At the DFT-r2SCAN level, BaCu4Si2 (Cmmm) shows an absorptive part of the interband relative permittivity at 3 eV of 9.1 and an absorptive part of the interband relative permittivity at 5 eV of 6.3.
According to r2SCAN+U, CuFeF6 (R-3) has a shear modulus of 42.1 GPa, an elastic modulus of 89.6 GPa, a ν of 0.06, a volumetric mass density of 4.07 g/cm^3, a hydrostatic bulk modulus of 28.0 GPa and an elastic anisotropy (universal index) of 3.0.
According to DFT-r2SCAN, TaV2W2Si10 (I4/mmm) has an average volume of tantalum atoms by Bader partitioning of 13.7 Å^3, an average volume of vanadium atoms by Bader partitioning of 9.8 Å^3, an average volume of tungsten atoms by Bader partitioning of 15.1 Å^3 and an average volume of silicon atoms by Bader partitioning of 13.6 Å^3.
At the DFT-r2SCAN level, Sr2PtSn (P21/m) shows a reflection dip wavelength λ_dip of 480 nm and a reflectivity at the dip wavelength of 32 %.
According to DFT-r2SCAN, V5Mn6Si (Cmmm) has an elastic constant C11 of 228 GPa, an elastic constant C12 of 20.8 GPa, an elastic constant C13 of 61.2 GPa, an elastic constant C22 of 228 GPa, an elastic constant C23 of 65.7 GPa and an elastic constant C33 of 175 GPa.
At the DFT-r2SCAN level, KGaCr2O8 (C2/m, no. 12) shows an elastic constant C46 of 1.2 GPa.
At the DFT-r2SCAN level, Sr2Ag3Sn4Ge (P-4m2, no. 115) shows a hyperbolic window width of 0.00 eV and an average interband dielectric loss factor ε″ over the 800–2500 nm band of 30.
At the r2SCAN+rVV10 level, the 121Sb Mössbauer spectrum of wurtzite GaSb (P63mc) shows a Sb isomer shift relative to InSb of 0.82 mm/s, a Sb quadrupole coupling constant of -0.73 mm/s, an electric field gradient V_zz at Sb of 1.68 ×10²¹ V/m² and a quadrupole asymmetry parameter for antimony of 0.00.
At the DFT-r2SCAN level, Mn2IrN (P-6m2, no. 187) shows a minimum Mn–N interatomic distance of 2.05 Å and a minimum Mn–Ir interatomic distance of 2.65 Å.
According to DFT-r2SCAN, Mn2Pt5Ge (Pbam, no. 55) has a formation enthalpy of -0.58 eV atom⁻¹.
At the DFT-r2SCAN level, Y6C2TeS3 (C2/m, no. 12) shows a 4d-projected electron count per Y site in the occupied bands of 2.0, a 2p-projected electron count per C site in the occupied bands of 3.4, a normalized first moment of the occupied C 2p projected density of states about E_F of -2.11 eV, a 5s-projected electron count per Te site in the occupied bands of 1.6, a normalized first moment of the occupied Te 5s projected density of states about E_F of -12.67 eV and a 5p-projected electron count per Te site in the occupied bands of 4.5.
At the DFT-r2SCAN level, TiTa2Pt (P42/mmc, no. 131) shows a bare Drude plasma energy of 3.46 eV, a minimum Drude plasma frequency over polarization directions of 3.20 eV, a first (lowest) plasmon energy of 16.37 eV, a LSPR quality factor −ε′/ε″ (λ = 633 nm) of 0.17, a solar absorptance of an opaque sample of 35 % and a visible light transmission (VLT) through a 10 nm film of 12 %.
At the r2SCAN+U level, K4CoMo4O15 (P-1, no. 2) shows a conduction-band effective mass 15° off the ac-plane normal of 11 mₑ and an effective electron mass at 15° to the c direction of 30 mₑ.
At the DFT-r2SCAN level, MnPdTiSe4 (Cm, no. 8) shows an electric field gradient V_zz at Mn of -0.89 ×10²¹ V/m², a quadrupole asymmetry parameter for manganese of 0.06, a Mn quadrupolar coupling constant C_Q (absolute value) of 7.06 MHz, a Mn NQR frequency ν_NQR (highest line) of 2.12 MHz, an electric field gradient V_zz at Ti of -2.71 ×10²¹ V/m² and a quadrupole asymmetry parameter for titanium of 0.15.
According to DFT-r2SCAN, YRu2Ge2B (P4/mmm) has an absorptive part of the interband relative permittivity at 0.5 eV of 33, an absorptive part of the interband relative permittivity at 0.75 eV of 26, an absorptive part of the interband relative permittivity at 1 eV of 22, an absorptive part of the interband relative permittivity at 1.25 eV of 22, an absorptive part of the interband relative permittivity at 1.5 eV of 18 and an absorptive part of the interband relative permittivity at 2 eV of 11.
At the DFT-r2SCAN level, Rb4KF6 (R-3c) shows a ρλ along the worst axis of 132 ×10⁻¹⁶ Ω m² and a spin polarisation of the current of -100 %.